BaMoO₃ (110)/V₃Sn (110) interface
functional: r2SCAN+rVV10
W_sep: 3.45 J/m2
shortest distance across the interface: 1.87 Å
contact potential difference (CPD): -0.49 eV

Ge₄As₂Te₇ (0001)/Pd₃P₂S₈ (0001) interface
functional: r2SCAN+rVV10
W_sep: 0.13 J/m2
shortest distance across the interface: 3.64 Å
dipole-induced potential shift at the interface: -0.80 eV

PdGa (100)/Lu₂Ti₂O₇ (100) interface
functional: r2SCAN+rVV10
remark: this method failed a lab check: work of separation
W_sep: 0.88 J/m2

PdTe₂ (0001)/TiO₂ (101) (I4₁/amd) interface
functional: r2SCAN+rVV10
remark: this method failed a lab check: work of separation
W_sep: 0.37 J/m2

Pnma NiGe(101) on Fd-3m Bi2Sn2O7(110)
functional: r2SCAN+rVV10
remark: this method failed a lab check: work of separation
W_sep: 1.05 J/m2

NdZn (100)/KBrO₃ (11-20) interface
functional: r2SCAN+rVV10
remark: this method failed a lab check: work of separation
W_sep: 3.65 J/m2

RuAl (110)/V₃Sn (110) interface
functional: r2SCAN+rVV10
W_sep: 5.08 J/m2
shortest distance across the interface: 2.48 Å
contact potential difference (CPD): 1.07 eV

Pnma Sb2Se3(100) on P-1 Nb2Se9(001)
functional: r2SCAN+rVV10
W_sep: 0.21 J/m2
shortest distance across the interface: 3.24 Å
dipole-induced potential shift at the interface: -0.32 eV

RuAl(110) on Pt2Si(112) (ThH2 structure)
functional: r2SCAN+rVV10
remark: this method failed its lab check
W_sep: 3.75 J/m2
work of adhesion (limited to the metal's work of cohesion): 3.75 J/m2
equilibrium contact angle: 67 degrees

Bi₂Al₄O₉ (001)/SrO₂ (001) interface
functional: r2SCAN+rVV10
W_sep: 0.50 J/m2
shortest distance across the interface: 2.49 Å
dipole-induced potential shift at the interface: -0.04 eV

Nb₃Te (110)/AlP (110) interface
functional: r2SCAN+rVV10
remark: this method failed a lab check: work of separation
W_sep: 3.60 J/m2

Im-3m Na(110) on Pnma BaSi2O5(100)
functional: r2SCAN+rVV10
remark: this method failed a lab check: work of separation
W_sep: 0.39 J/m2

P63/mmc Tb(10-10) on I4mm BaSrTi2O6(110) [perovskite (100)]
functional: r2SCAN+rVV10
remark: this method failed a lab check: work of separation
W_sep: 3.08 J/m2

Ti₅Al₂C₃ (0001)/YbIn (111) interface
functional: r2SCAN+rVV10
W_sep: 2.89 J/m2
shortest distance across the interface: 2.95 Å
contact potential difference (CPD): 0.55 eV

Pm-3n V3Sn(100) on I-42d CuBS2(101)
functional: r2SCAN+rVV10
remark: this method failed a lab check: work of separation
W_sep: 2.53 J/m2

AlGaAs₂ (001) [zincblende (100)]/NaN₃ (01-12) interface
functional: r2SCAN+rVV10
W_sep: 0.37 J/m2
shortest distance across the interface: 2.19 Å
dipole-induced potential shift at the interface: 1.55 eV